Computed values

[RPBE] a Si dangling bond (backed by two O and one Si) near the interface of SiO2 on Si(110), 1.4 Å into the amorphous SiO2 from interface 1, total charge 0, reaction: Si-H + HF → Si-F + H2 (remark: one path at one site in one model; the products have a lower arrangement; not checked against measurements): energy of the final configuration relative to an isolated uncharged passivated centre and one HF molecule in vacuum = -0.24 eV
[HISS] •Ga≡N3 defect near the interface of SiO2 on polar-face GaN, 0.7 Å into the GaN from interface 1, the Ga face, (0001), of GaN against SiO2, total charge 0, reaction: Ga-H + HF → Ga-F + H2 (remark: one path at one site in one model; the H2 is bound to the site; an end point may not be fully relaxed; the path dips below its end; not checked against measurements): energy of the final configuration relative to an isolated uncharged passivated centre and one HF molecule in vacuum = -0.75 eV
[HISS] •Ga≡N3 defect near the interface of Si3N4 on polar-face Al0.25Ga0.75N, 0.6 Å into the Al0.25Ga0.75N from interface 1, the metal face, (0001), of Al0.25Ga0.75N against Si3N4, total charge 0, reaction: Ga-H + HF → Ga-F + H2 (remark: one path at one site in one model; the bonds that change differ from those named; not checked against measurements): energy of the final configuration relative to an isolated uncharged passivated centre and one HF molecule in vacuum = -0.48 eV, energy of the separated products relative to the separated reactants = -1.32 eV
[RPBE] SiO2 on fully strained Si0.75Ge0.25(001) (a_∥ = a_Si), Si dangling bond (backed by two Si and one Ge, a model of the Pb1 centre) near the interface, 1.0 Å into the Si0.75Ge0.25 from interface 1, total charge 0, reaction: Si-H + HF → Si-F + H2 (remark: one path at one site in one model; the products have a lower arrangement; not checked against measurements): energy of the final configuration relative to an isolated uncharged passivated centre and one HF molecule in vacuum = 0.60 eV